Calculated properties

With WC, we obtain for the (110) surface of orthorhombic SnWS3Te [Imm2] (10.5-Å-thick slab) (remark: doubtful: it includes the strain energy of another functional's geometry) a γ_surf of 0.31 J m-2.